Relaxed structures from a DFT study of Co on Ge's site in GeO2 (P42/mnm)

They can include metastable forms, forms that only their symmetry keeps from distorting, and reference structures, such as a clean host or a free molecule. Many lattices were held, and may come from another functional. Learned potentials proposed many of the starting structures, and made any amorphous part.

A supercell with the defect (1 Co, 47 Ge and 96 O atoms, charge -2, net moment 3 μB), relaxed in HSE06:
144
Lattice="0 8.8233 8.6103 8.8233 0 -8.6103 0 8.8233 -8.6103" pbc="T T T"
O 7.455 7.455 -14.344
O 7.974 5.271 -12.919
O 5.271 7.974 -12.919
O 7.97 9.677 -12.899
Ge 6.621 11.026 -12.912
Ge 8.815 4.412 -11.482
O 7.469 7.469 -11.479
Ge 4.412 8.815 -11.482
O 5.766 10.172 -11.477
O 7.475 11.881 -11.477
O 3.576 9.675 -10.053
O 5.271 12.376 -10.054
O 7.971 14.07 -10.053
O 7.965 5.273 -10.044
Ge 6.617 6.617 -10.047
O 5.273 7.965 -10.043
O 7.97 9.677 -10.043
Ge 6.614 11.032 -10.044
Co 8.822 0.001 -8.61
O 7.47 3.061 -8.61
Ge 4.412 4.412 -8.61
Ge 8.814 4.398 -8.611
O 5.766 5.766 -8.611
O 3.061 7.47 -8.61
O 7.473 7.473 -8.61
Ge 4.398 8.814 -8.61
O 5.766 10.172 -8.611
O 7.475 11.881 -8.61
Ge 6.65 2.172 -7.16
O 5.268 3.555 -7.176
O 3.555 5.268 -7.176
O 7.965 5.273 -7.177
Ge 6.617 6.617 -7.174
Ge 2.172 6.651 -7.161
O 5.273 7.965 -7.177
O 3.576 9.675 -7.168
O 7.97 9.677 -7.178
Ge 2.208 11.032 -7.189
Ge 6.614 11.032 -7.176
O 5.27 12.376 -7.166
O 7.971 14.07 -7.168
Ge 6.615 15.439 -7.189
O 7.926 0.896 -7.053
O 0.896 7.927 -7.053
Ge 0 8.823 -5.766
O 5.722 1.378 -5.716
O 3.058 3.058 -5.735
O 7.445 3.101 -5.717
Ge 4.412 4.412 -5.745
Ge 8.815 4.412 -5.739
O 1.378 5.722 -5.717
O 5.765 5.765 -5.735
O 3.101 7.445 -5.717
O 7.469 7.469 -5.742
Ge 4.412 8.815 -5.739
O 1.368 10.191 -5.734
O 5.766 10.172 -5.743
O 3.065 11.889 -5.746
O 7.475 11.881 -5.743
Ge 4.412 13.235 -5.739
O 5.758 14.581 -5.746
Ge 2.205 2.205 -4.296
O 5.263 3.56 -4.3
O 3.56 5.263 -4.3
O 7.974 5.271 -4.302
Ge 2.203 6.621 -4.302
Ge 6.618 6.618 -4.295
O 0.854 7.97 -4.288
O 5.271 7.974 -4.302
O 3.552 9.673 -4.308
O 7.97 9.677 -4.322
Ge 2.205 11.029 -4.315
Ge 6.621 11.026 -4.308
O 0.85 12.376 -4.308
O 5.263 12.383 -4.31
O 3.56 14.086 -4.31
Ge 6.618 15.441 -4.315
O 3.065 3.065 -2.865
Ge 4.412 4.412 -2.871
O 1.348 5.766 -2.867
O 5.758 5.758 -2.864
O 3.057 7.475 -2.867
O 7.455 7.455 -2.876
Ge 0 8.824 -2.875
Ge 4.411 8.832 -2.872
O 1.354 10.177 -2.868
O 5.722 10.201 -2.894
O 3.058 11.882 -2.876
O 7.445 11.924 -2.894
Ge 0.008 13.235 -2.872
Ge 4.412 13.235 -2.865
O 1.378 14.545 -2.894
O 5.765 14.589 -2.875
O 3.101 16.268 -2.894
O 7.927 9.72 -1.558
O 0.897 16.75 -1.558
Ge 6.651 10.996 -1.45
Ge 2.208 2.208 -1.421
O 0.852 3.576 -1.442
O 3.553 5.271 -1.444
Ge 2.209 6.615 -1.434
Ge 6.614 6.615 -1.421
O 0.853 7.97 -1.433
O 5.247 7.971 -1.442
O 3.55 9.681 -1.433
Ge 2.206 11.03 -1.437
O 0.858 12.373 -1.433
O 5.268 12.379 -1.434
O 3.555 14.091 -1.434
Ge 2.173 15.474 -1.45
O 1.421 1.421 0
O 3.099 3.1 0
Ge 4.412 4.412 0
O 5.724 5.724 0
O 1.348 5.766 0
O 7.402 7.402 0
O 3.057 7.475 0
Ge 0 8.823 0
Ge 4.425 8.833 0
O 1.35 10.174 0
O 5.762 10.177 0
O 3.057 11.88 0
Ge 0.009 13.248 0
O 1.353 14.585 0
O 0.852 3.576 1.442
O 3.553 5.271 1.444
Ge 2.209 6.615 1.434
O 0.853 7.97 1.433
O 5.247 7.971 1.442
O 3.55 9.681 1.433
Ge 2.206 11.03 1.437
O 0.858 12.373 1.433
O 1.348 5.766 2.867
O 3.058 7.475 2.867
Ge 0 8.823 2.875
Ge 4.411 8.832 2.872
O 1.354 10.177 2.868
Ge 0.008 13.234 2.871
Ge 2.203 6.62 4.302
O 0.854 7.969 4.288
O 3.552 9.673 4.308
O 0.849 12.376 4.308
O 1.368 10.191 5.734
Ge 0.001 8.823 5.767
